Calculated properties

## a-In-Ga-O (cation ratio In:Ga = 2:1), O atom (neighbours Ga at 1.97 Å (which has 4 O), In at 2.17 Å (5 O), In at 2.22 Å (6 O), In at 2.24 Å (5 O); 2.65 Å from the defect) at an O vacancy (charge 0; the missing O was bonded to 4 In; nearest metals In at 1.8 Å, In at 1.9 Å, In at 2.4 Å, In at 2.5 Å and Ga at 3.5 Å), spectrum broadened by 1 eV, photon energies calibrated using the experimental ZnO peak
r2SCAN with half a core hole results
remark: such values missed their lab check; a learned potential made the glass
leading-edge position of the O K-edge XAS at σ_abs = 0.25 Mb: 531.86 eV
O K-edge XAS centroid (528–548 eV): 538.42 eV
position of the 1st of 3 absorption peaks at the O K edge: 533.8 eV
O K-edge NEXAFS peak energy (2nd peak out of 3): 538.6 eV
oxygen K-edge NEXAFS peak position (3rd peak out of 3): 545.3 eV

## low-density amorphous structure of InGaZnO4 at 4.75 grams per cubic centimetre, O atom (neighbours Ga at 1.89 Å (which has 4 O), Zn at 2.00 Å (2 O), Zn at 2.13 Å (4 O), In at 2.21 Å (5 O); 2.5 Å from the defect) at an O vacancy (charge 0; the missing O was bonded to 2 In and 1 Zn; nearest metals Zn at 1.6 Å, In at 1.9 Å, In at 2.5 Å, Ga at 3.0 Å and Ga at 3.5 Å), spectrum broadened by 1 eV, photon energies calibrated using the experimental ZnO peak
r2SCAN with a full core hole results
remark: such values missed their lab check; a learned potential made the glass
leading-edge position of the O K-edge XAS at σ_abs = 0.25 Mb: 531.55 eV
O K-edge XAS centroid (528–548 eV): 538.44 eV
position of the 1st of 3 absorption peaks at the O K edge: 533.6 eV
O K-edge NEXAFS peak energy (2nd peak out of 3): 538.1 eV
oxygen K-edge NEXAFS peak position (3rd peak out of 3): 542.5 eV

## amorphous Ga-Zn oxide (Ga:Zn = 1:2), O atom (neighbours Ga at 1.81 Å (which has 4 O), Ga at 1.83 Å (4 O), Zn at 1.99 Å (4 O)), defect-free, quenched sample 1, 1 eV broadening, energy scale calibrated to ZnO's measured peak
LAK with a full core hole on r2SCAN geometries results
remark: such values missed their lab check; a learned potential made the glass
leading-edge position of the O K-edge XAS at σ_abs = 0.25 Mb: 532.73 eV
O K-edge XAS centroid (528–548 eV): 538.52 eV
position of the 1st of 3 absorption peaks at the O K edge: 535.2 eV
O K-edge NEXAFS peak energy (2nd peak out of 3): 538.4 eV
oxygen K-edge NEXAFS peak position (3rd peak out of 3): 543.2 eV

## amorphous Ga2O3, O atom (neighbours Ga at 1.85 Å (which has 4 O), Ga at 1.94 Å (5 O), Ga at 2.05 Å (5 O); 2.5 Å from the defect) at an O vacancy (charge +2; the missing O was bonded to 3 Ga; nearest metals Ga at 2.2 Å, Ga at 2.5 Å, Ga at 2.5 Å, Ga at 3.0 Å and Ga at 3.6 Å), spectrum broadened by 1 eV, photon energies calibrated using the experimental ZnO peak
r2SCAN with half a core hole results
remark: such values missed their lab check; a learned potential made the glass
leading-edge position of the O K-edge XAS at σ_abs = 0.25 Mb: 532.10 eV
O K-edge XAS centroid (528–548 eV): 539.00 eV
position of the 1st of 3 absorption peaks at the O K edge: 535.5 eV
O K-edge NEXAFS peak energy (2nd peak out of 3): 538.8 eV
oxygen K-edge NEXAFS peak position (3rd peak out of 3): 541.5 eV

## amorphous indium gallium zinc oxide with an atomic ratio of In:Ga:Zn = 2:1:3, O atom (neighbours Zn at 1.91 Å (which has 4 O), Zn at 1.92 Å (4 O), Zn at 1.98 Å (4 O), Zn at 2.07 Å (4 O)), non-defective cell, melt-quench realization 4, spectrum broadened by 1 eV, photon energies calibrated using the experimental ZnO peak
r2SCAN with a full core hole results
remark: such values missed their lab check; a learned potential made the glass
leading-edge position of the O K-edge XAS at σ_abs = 0.25 Mb: 532.09 eV
O K-edge XAS centroid (528–548 eV): 538.74 eV
position of the 1st of 3 absorption peaks at the O K edge: 535.1 eV
O K-edge NEXAFS peak energy (2nd peak out of 3): 537.0 eV
oxygen K-edge NEXAFS peak position (3rd peak out of 3): 541.0 eV

## a-In-Ga-O (cation ratio In:Ga = 1:2), O atom (neighbours Ga at 1.85 Å (which has 5 O), Ga at 1.94 Å (5 O), In at 2.14 Å (6 O)), non-defective cell, melt-quench realization 3, spectrum broadened by 1 eV, photon energies calibrated using the experimental ZnO peak
r2SCAN with a full core hole results
remark: such values missed their lab check; a learned potential made the glass
leading-edge position of the O K-edge XAS at σ_abs = 0.25 Mb: 532.01 eV
O K-edge XAS centroid (528–548 eV): 538.89 eV
position of the 1st of 3 absorption peaks at the O K edge: 533.6 eV
O K-edge NEXAFS peak energy (2nd peak out of 3): 539.5 eV
oxygen K-edge NEXAFS peak position (3rd peak out of 3): 543.6 eV

## a-In-Zn-O (cation ratio In:Zn = 2:1), O atom (of a hydroxyl; neighbours In at 2.22 Å (which has 6 O), In at 2.25 Å (6 O), In at 2.37 Å (6 O); H at 0.983 Å; 0.98 Å from the defect) at interstitial H (charge +1; as a hydroxyl; nearest metals In at 2.7 Å, In at 2.8 Å, Zn at 2.8 Å, In at 2.9 Å and In at 3.1 Å), spectrum broadened by 1 eV, photon energies calibrated using the experimental ZnO peak
LAK with a full core hole on r2SCAN geometries results
remark: such values missed their lab check; a learned potential made the glass
leading-edge position of the O K-edge XAS at σ_abs = 0.25 Mb: 533.61 eV
O K-edge XAS centroid (528–548 eV): 539.16 eV
position of the 1st of 2 absorption peaks at the O K edge: 535.6 eV
O K-edge NEXAFS peak energy (2nd peak out of 2): 538.3 eV

## amorphous indium gallium zinc oxide with an atomic ratio of In:Ga:Zn = 1:2:1, O atom (neighbours Ga at 1.80 Å (which has 4 O), In at 2.09 Å (5 O), In at 2.25 Å (6 O)), non-defective cell, melt-quench realization 7, spectrum broadened by 1 eV, photon energies calibrated using the experimental ZnO peak
r2SCAN with a full core hole results
remark: such values missed their lab check; a learned potential made the glass
leading-edge position of the O K-edge XAS at σ_abs = 0.25 Mb: 531.86 eV
O K-edge XAS centroid (528–548 eV): 538.08 eV
position of the 1st of 3 absorption peaks at the O K edge: 533.2 eV
O K-edge NEXAFS peak energy (2nd peak out of 3): 536.2 eV
oxygen K-edge NEXAFS peak position (3rd peak out of 3): 543.8 eV